First-principles data

[RPBE at r²SCAN's lattice] α-quartz SiO2 (P3221), Al on Si's site next to Al on Si's site, charge -1, C1 symmetry: average Al–O bond length over 3 bonds to the defect Al = 1.735 Å